Computed values

Q: What does PBE+D3(BJ) give for 1T-HfSe2 (space group P-3m1)?
A: The arithmetic mean of the Voigt and Reuss shear moduli is 26.93 GPa, the Young's modulus E in the Hill approximation is 64.89 GPa, the c$_{11}$ is 120.2 GPa, the c$_{12}$ is 23.43 GPa and the c$_{13}$ is 8.82 GPa.

Task: estimate the PET-OMAD-S (machine-learned potential) result for hexagonal SrGa$_{2}$P$_{2}$ (space group P6$_{3}$/mmc, hexagonal) (at the lattice parameters of CaGa$_{2}$P$_{2}$).
Answer: arithmetic mean of the Voigt and Reuss shear moduli 49.09 GPa, Young's modulus E in the Hill approximation 122.3 GPa, c$_{11}$ 146.3 GPa, c$_{12}$ 51.51 GPa, c$_{13}$ 46.98 GPa and c$_{33}$ 137.5 GPa

Task: estimate the PET-OMat-S (machine-learned potential) result for tetragonal HfSiN$_{2}$ (space group P4/mmm, tetragonal).
Answer: arithmetic mean of the Voigt and Reuss shear moduli 65.00 GPa, Young's modulus E in the Hill approximation 175.2 GPa, c$_{11}$ 336.9 GPa, c$_{12}$ 135.4 GPa, c$_{13}$ 102.8 GPa and c$_{33}$ 367.6 GPa

Task: estimate the DFT (PBEsol) result for trigonal Ga$_{3}$As$_{2}$Sb (space group P3m1, trigonal) (remark: doubtful: the k-mesh, or the interpolation on it, may be too coarse).
Answer: arithmetic mean of the Voigt and Reuss shear moduli 31.87 GPa, Young's modulus E in the Hill approximation 81.55 GPa, c$_{11}$ 104.5 GPa, c$_{12}$ 48.43 GPa, polycrystalline Poisson's ratio ν (Hill average) 0.279 and Vickers hardness H$_{V}$ from an empirical formula 4.813 GPa

Task: estimate the SevenNet-0 (machine-learned potential) result for monoclinic NaHSn$_{2}$O$_{5}$ (space group Cm, monoclinic).
Answer: arithmetic mean of the Voigt and Reuss shear moduli 23.58 GPa, Young's modulus E in the Hill approximation 61.63 GPa, polycrystalline Poisson's ratio ν (Hill average) 0.307, longitudinal sound velocity v$_{l}$ (polycrystalline) 4.294 km s⁻¹, transverse sound velocity v$_{t}$ of the polycrystalline aggregate 2.267 km s⁻¹ and Debye characteristic temperature from elastic data 315.1 K

Q: What does GFN1-xTB (tight binding) give for rhombohedral Al$_{2}$PAs (space group R3m, rhombohedral)?
A: The arithmetic mean of the Voigt and Reuss shear moduli is 32.70 GPa, the Young's modulus E in the Hill approximation is 84.60 GPa, the c$_{11}$ is 120.2 GPa, the c$_{12}$ is 46.61 GPa, the c$_{13}$ is 38.16 GPa and the c$_{33}$ is 128.7 GPa.

Task: estimate the SevenNet-l3i5 (machine-learned potential) result for YAlGa (space group Cmcm).
Answer: arithmetic mean of the Voigt and Reuss shear moduli 21.94 GPa, Young's modulus E in the Hill approximation 59.60 GPa, polycrystalline Poisson's ratio ν (Hill average) 0.358, longitudinal sound velocity v$_{l}$ (polycrystalline) 4.500 km s⁻¹, transverse sound velocity v$_{t}$ of the polycrystalline aggregate 2.114 km s⁻¹ and Debye characteristic temperature from elastic data 257.1 K

Q: What does PET-OMat-S (machine-learned potential) give for jacutingaite-type Pd$_{2}$HgSe$_{3}$?
A: The arithmetic mean of the Voigt and Reuss shear moduli is 15.57 GPa, the Young's modulus E in the Hill approximation is 41.80 GPa, the c$_{11}$ is 78.74 GPa, the c$_{12}$ is 35.18 GPa, the c$_{13}$ is 31.93 GPa and the c$_{33}$ is 51.95 GPa.

Task: estimate the DFT (PBEsol) result for tetragonal B$_{2}$SbP (space group P$\bar{4}$m2, tetragonal).
Answer: arithmetic mean of the Voigt and Reuss shear moduli 111.5 GPa, Young's modulus E in the Hill approximation 261.0 GPa, c$_{11}$ 298.2 GPa, c$_{12}$ 23.75 GPa and c$_{13}$ 71.35 GPa

Task: estimate the r2SCAN meta-GGA result for ZnGeN2 (space group R3m).
Answer: arithmetic mean of the Voigt and Reuss shear moduli 84.48 GPa, Young's modulus E in the Hill approximation 216.9 GPa, c$_{11}$ 304.4 GPa, c$_{12}$ 116.5 GPa, c$_{13}$ 83.25 GPa and c$_{33}$ 327.9 GPa

Task: estimate the PET-OMAD-S (machine-learned potential) result for cubic CsW$_{2}$S$_{6}$ (space group Fd$\bar{3}$m, cubic).
Answer: arithmetic mean of the Voigt and Reuss shear moduli 39.63 GPa, Young's modulus E in the Hill approximation 97.18 GPa, c$_{11}$ 102.9 GPa, c$_{12}$ 37.23 GPa and c$_{44}$ 44.95 GPa

Task: estimate the optB88-vdW result for orthorhombic Cd$_{5}$Se$_{4}$Te (space group Imm2, orthorhombic).
Answer: arithmetic mean of the Voigt and Reuss shear moduli 12.84 GPa, Young's modulus E in the Hill approximation 35.04 GPa, polycrystalline Poisson's ratio ν (Hill average) 0.364, longitudinal sound velocity v$_{l}$ (polycrystalline) 3.362 km s⁻¹ and transverse sound velocity v$_{t}$ of the polycrystalline aggregate 1.552 km s⁻¹